First-principles data

Within r2SCAN+rVV10, Xe(100) on top of Ca$_3$PN(100) is found to have a separation work of 0.142 J/m2, a shortest nearest-neighbor distance across the interface of 3.46 Å and an interface dipole Δ of -0.477 eV. monolayer MoS2 on Ag(111) was studied in r2SCAN+rVV10 with HSE06 band edges (remark: this method failed a lab check: a barrier's change between two contacts, against spectra), where its n-SBH equals 0.312 eV and its p-SBH equals 1.77 eV. AlSb/In0.375Ga0.625Sb on In0.375Ga0.625Sb(001) was studied in HSE06 + spin-orbit coupling, where its conduction-band edge of In$_{0.375}$Ga$_{0.625}$Sb above that of AlSb equals -0.679 eV, its valence-band edge of AlSb above that of In$_{0.375}$Ga$_{0.625}$Sb equals -0.418 eV, its theoretical band gap of AlSb equals 1.35 eV and its theoretical band gap of In$_{0.375}$Ga$_{0.625}$Sb equals 0.252 eV. P42/mnm CoF2(101) on I-42d CaGeN2(101) was studied in r2SCAN+rVV10, where its separation work equals 1.84 J/m2, its shortest nearest-neighbor distance across the interface equals 1.84 Å and its interface dipole Δ equals 1.43 eV. Within r2SCAN+rVV10 with HSE06 band edges, SiO$_2$(100) (I$\bar{4}$2d) with a RbTbS$_2$(10$\bar{1}$4) overlayer (remark: 4f levels left out) is found to have a valence-band edge of RbTbS$_2$ above that of SiO$_2$ of 2.56 eV and a conduction-band edge of RbTbS$_2$ above that of SiO$_2$ of -2.15 eV. Pm-3m Sc3InN(100) on I4/mmm Sr4As2O(001) was studied in r2SCAN+rVV10, where its shortest nearest-neighbor distance across the interface equals 2.67 Å and its interface dipole Δ equals 1.39 eV. Within r2SCAN+rVV10 with HSE06 band edges, Si$_3$Ge(110) [diamond structure (100)] with a tetragonal ZrO$_2$(001) overlayer is found to have a valence-band edge of ZrO$_2$ above that of Si$_3$Ge of -4.52 eV and a conduction-band edge of ZrO$_2$ above that of Si$_3$Ge of 0.349 eV. Experimentally, the interface of Si0.75Ge0.25 with ZrO2 has a valence band offset of 3.13 eV (in size, XPS) and a conduction band offset of 1.76 eV (in size, XPS). Pnma CaZrO3(010) on P21/c Ca3WO6(001) was studied in r2SCAN+rVV10 with HSE06 band edges, where its valence-band edge of CaZrO$_3$ above that of Ca$_3$WO$_6$ equals 0.133 eV and its conduction-band edge of CaZrO$_3$ above that of Ca$_3$WO$_6$ equals 1.15 eV. Within DFT-r2SCAN, the Pb/amorphous HfO$_2$ interface (remark: a learned potential made the glass; this method failed a lab check: effective work function on HfO₂) is found to have an EWF of 4.12 eV. Within r2SCAN+rVV10, NaHF$_2$(01$\bar{1}$2) on top of Si(111) is found to have a shortest nearest-neighbor distance across the interface of 1.49 Å. In0.5Ga0.5As/In0.9375Ga0.0625P on In0.9375Ga0.0625P(001) was studied in HSE06 + spin-orbit coupling, where its conduction-band edge of In$_{0.9375}$Ga$_{0.0625}$P above that of In$_{0.5}$Ga$_{0.5}$As equals 0.283 eV, its valence-band edge of In$_{0.5}$Ga$_{0.5}$As above that of In$_{0.9375}$Ga$_{0.0625}$P equals 0.442 eV, its theoretical band gap of In$_{0.5}$Ga$_{0.5}$As equals 0.687 eV and its theoretical band gap of In$_{0.9375}$Ga$_{0.0625}$P equals 1.41 eV. TiN(100) on top of OsSi(100) was studied in r2SCAN+rVV10, where its shortest nearest-neighbor distance across the interface equals 2.04 Å and its interface dipole Δ equals -2.07 eV. NiSi(001) on top of ferroelectric orthorhombic ZrO$_2$(100) was studied in r2SCAN+rVV10 (remark: this method failed a lab check: work of separation), where its separation work equals 1.61 J/m2. Within r2SCAN+rVV10 with HSE06 band edges, Fm-3m HfC(100) on R3m CsGeI3(11-20) (remark: this method failed a lab check: a barrier's change between two metals on one substrate) is found to have an n-SBH of -0.0499 eV and a p-SBH of 1.12 eV. Within r2SCAN+rVV10, Nb$_2$C(100) on top of Se(10$\bar{1}$0) is found to have a shortest nearest-neighbor distance across the interface of 2.56 Å and an interface dipole Δ of -1.80 eV. Within r2SCAN+rVV10, P4/mmm TiAl(001) on C2/m Ga4GeO8(001), fit 2 is found to have a shortest nearest-neighbor distance across the interface of 1.96 Å and an interface dipole Δ of -0.667 eV.